formula & space group & method & formation enthalpy [eV/atom] & experiment \\
\hline
BaHfP$_{2}$ & No. 122 & r2SCAN & -1.1 & - \\
brown phase BaNd$_{2}$CuO$_{5}$ & - & r2SCAN & -2.9 & - \\
ordered LiIn$_{2}$Ga$_{0.5}$Al$_{0.5}$Sb$_{2}$Te$_{2}$ & No. 111 & r2SCAN+rVV10 & -0.5 & - \\
Ni$_{2}$AlSi & No. 4 & r2SCAN & -0.6 & - \\
rhombohedral Pb₁₃TcS₁₄ & R-3, No. 148 & r2SCAN+rVV10 & -0.6 & - \\
A15 tantalum metal & - & r2SCAN & 0.0 & - \\
NdIr$_{4}$B$_{4}$ & No. 86 & r2SCAN & -0.6 & - \\
GeV$_{2}$O$_{7}$ & No. 12 & r2SCAN+rVV10 & -2.2 & - \\
HfGe53 & F-43m & r2SCANh & 0.0 & - \\
CaNi$_{2}$As$_{2}$ & No. 139 & r2SCAN & -0.7 & - \\
BiCuO$_{2}$ & No. 15 & r2SCAN & -0.9 & - \\
SrSn$_{4}$As$_{5}$ & No. 87 & r2SCAN & -0.2 & - \\
Y3Cu5 & Pnma & r2SCAN & -0.2 & - \\
FeB-type manganese monoboride & - & r2SCAN & -0.5 & formation enthalpy -75.3 kJ/mol (orthorhombic, 298.15 K) \\
Pb$_{2}$Y$_{2}$O$_{7}$ & No. 227 & r2SCAN & -2.3 & - \\
CaCd$_{15}$Ge$_{15}$SiAs$_{32}$ & No. 1 & HSEsol & -0.1 & - \\
TaVO$_{5}$ & No. 62 & r2SCAN+rVV10 & -2.8 & - \\
Zr8O15 & Pmm2 & r2SCAN & -3.6 & - \\
Tl2WO4 & C2 & r2SCAN+rVV10 & -1.8 & Tl2WO4 (phase not stated): formation enthalpy -1159 kJ/mol (298 K) \\
TiTa$_{2}$O$_{7}$ & No. 15 & r2SCAN & -3.1 & - \\
HgTiTeO$_{6}$ & No. 33 & r2SCAN & -1.7 & - \\
MgAlSbTe & No. 29 & r2SCAN+rVV10 & -0.6 & - \\
Zr$_{2}$Sb$_{2}$N & No. 164 & r2SCAN & -1.0 & - \\
orthorhombic HoCo₂In & Pmma, No. 51 & r2SCAN & -0.3 & - \\